Calculated properties

r2SCAN+rVV10 gives CrIr2O7 [P4/nmm] a D_calc of 7.61 g/cm³, a decomposition energy (negative if stable) of 258 meV per atom, a crystal binding energy relative to isolated atoms of 4.92 eV per atom and a N(E_F) of 0.23 per eV per atom.
r2SCAN+rVV10 gives Ir2AsO5 [P-1] a D_calc of 9.22 g/cm³, a decomposition energy (negative if stable) of 127 meV per atom and a crystal binding energy relative to isolated atoms of 4.99 eV per atom.
r2SCAN+rVV10 gives LiInTe2 (lithium indium ditelluride) [Pna2_1] a D_calc of 4.78 g/cm³, a decomposition energy (negative if stable) of -28 meV per atom and a crystal binding energy relative to isolated atoms of 3.06 eV per atom. In the lab, LiInTe2 (tetragonal, I-42d) shows a density of 4.87 g/cm³.
DFT-PBEsol gives Hg2CdSe2 [R-3m] a D_calc of 8.84 g/cm³, a decomposition energy (negative if stable) of 79 meV per atom and a N(E_F) of 0.15 per eV per atom.
r2SCAN+rVV10 predicts that La2AlSe5 [C2/m] has a D_calc of 5.36 g/cm³, a decomposition energy (negative if stable) of 19 meV per atom and a crystal binding energy relative to isolated atoms of 5.02 eV per atom.
r2SCAN+rVV10 predicts that Sc3InSe6 [P2/c] has a D_calc of 4.93 g/cm³, a decomposition energy (negative if stable) of 12 meV per atom and a crystal binding energy relative to isolated atoms of 4.79 eV per atom.
DFT-r2SCAN gives SrNbWO6 [P4_2/mmc] a D_calc of 6.32 g/cm³, a decomposition energy (negative if stable) of 45 meV per atom, a crystal binding energy relative to isolated atoms of 6.53 eV per atom and a N(E_F) of 0.18 per eV per atom.
r2SCAN+rVV10 gives HgBeSe2 [P3_121] a D_calc of 7.09 g/cm³, a decomposition energy (negative if stable) of 132 meV per atom and a crystal binding energy relative to isolated atoms of 2.97 eV per atom.
DFT-r2SCAN gives AlPO4 (aluminum orthophosphate) [P2_1/c] a D_calc of 2.78 g/cm³, a decomposition energy (negative if stable) of 178 meV per atom and a crystal binding energy relative to isolated atoms of 5.74 eV per atom. Experiment gives AlPO4 (rhombohedral) a density of 2.56 g/cm³ (298 K).
r2SCAN+rVV10 gives Ti4CN2 [R-3m] (spin polarization neglected) a D_calc of 5.08 g/cm³, a crystal binding energy relative to isolated atoms of 6.82 eV per atom and a N(E_F) of 0.364 per eV per atom.
r2SCAN+rVV10 gives Sc2SbTe3 [Cm] a D_calc of 5.53 g/cm³, a decomposition energy (negative if stable) of 24 meV per atom, a crystal binding energy relative to isolated atoms of 4.30 eV per atom and a N(E_F) of 0.16 per eV per atom.
r2SCAN+rVV10 predicts that Sc2Te2Se [C2/m] has a D_calc of 5.08 g/cm³, a decomposition energy (negative if stable) of 17 meV per atom and a crystal binding energy relative to isolated atoms of 4.83 eV per atom.
DFT-r2SCAN gives NaFeCr4S8 [F-43m] a D_calc of 3.44 g/cm³, a decomposition energy (negative if stable) of 37 meV per atom and a crystal binding energy relative to isolated atoms of 4.08 eV per atom.
r2SCAN+U gives Cr2SiO4 (chromous orthosilicate) [Fddd] a D_calc of 4.23 g/cm³ and a decomposition energy (negative if stable) of 90 meV per atom.
DFT-r2SCAN predicts that SrBr2 (strontium dibromide) [Pnma] has a D_calc of 3.90 g/cm³, a decomposition energy (negative if stable) of -829 meV per atom and a crystal binding energy relative to isolated atoms of 3.91 eV per atom. When SrBr2 (P4/n) is measured, the density is 4.22 g/cm³ (288 to 298 K) and the cohesive energy is 264.7 kcal/mol, or 3.826 eV per atom.
DFT-r2SCAN predicts that YTi4N5 [R-3m] has a D_calc of 5.64 g/cm³, a decomposition energy (negative if stable) of 79 meV per atom, a crystal binding energy relative to isolated atoms of 6.55 eV per atom and a N(E_F) of 0.39 per eV per atom.
DFT-r2SCAN predicts that CrFeGe [P4/nmm] (spin polarization neglected) has a D_calc of 8.08 g/cm³, a crystal binding energy relative to isolated atoms of 3.63 eV per atom and a N(E_F) of 1.576 per eV per atom.
DFT-r2SCAN predicts that TiPd3Si3 [Pm] has a D_calc of 7.28 g/cm³, a decomposition energy (negative if stable) of 125 meV per atom, a crystal binding energy relative to isolated atoms of 4.97 eV per atom and a N(E_F) of 0.44 per eV per atom.
DFT-r2SCAN predicts that Ti5Si2O [P2_1/m] has a D_calc of 4.64 g/cm³, a decomposition energy (negative if stable) of 74 meV per atom, a crystal binding energy relative to isolated atoms of 5.65 eV per atom and a N(E_F) of 0.54 per eV per atom.
r2SCAN+rVV10 gives ZnBe2Te3 [Cc] a D_calc of 5.34 g/cm³, a decomposition energy (negative if stable) of 9 meV per atom and a crystal binding energy relative to isolated atoms of 3.30 eV per atom.
r2SCAN+U gives CuB2O4 (copper(II) metaborate) [C2/c] a D_calc of 4.56 g/cm³ and a decomposition energy (negative if stable) of 111 meV per atom. Measurements on CuB2O4 (tetragonal, I-42d) find a density of 3.859 g/cm³.
DFT-r2SCAN predicts that FeTa3N6 [Cm] has a D_calc of 9.22 g/cm³, a decomposition energy (negative if stable) of 64 meV per atom, a crystal binding energy relative to isolated atoms of 6.71 eV per atom and a N(E_F) of 0.05 per eV per atom.
DFT-r2SCAN gives Sc2SnO5 [P-1] (spin polarization neglected) a D_calc of 5.11 g/cm³ and a crystal binding energy relative to isolated atoms of 6.25 eV per atom.
DFT-r2SCAN gives MgSiO3 (magnesium metasilicate) [P2_1/c] a D_calc of 3.03 g/cm³, a decomposition energy (negative if stable) of 229 meV per atom and a crystal binding energy relative to isolated atoms of 5.82 eV per atom. Experimentally, MgSiO3 (enstatite, Pbca) has a density of 3190 kg/m³.